Task: estimate the DFT (PBE) result for titanium orthosilicate (space group P-6m2).
Answer: mean atomic volume 21 Å^3/atom

Q: What does EAM (force field) give for AlCu (space group R-3m)?
A: The energy per atom referenced to the P-1 structure is -35.87 meV atom⁻¹.

Task: estimate the GFN1-xTB (tight binding) result for SnGeSi4N8 (space group Pm) (+3% biaxial strain in the (001) plane).
Answer: average electron effective mass 1.31 m_e

Q: What does DFT (PBEsol) give for PbSnS2 (space group R-3m) (+0.5% biaxial strain in the (11-20) plane)?
A: The strain energy is 0.385 meV atom⁻¹ and the average of the two in-plane principal stresses (tension taken as positive) is 0.550 GPa.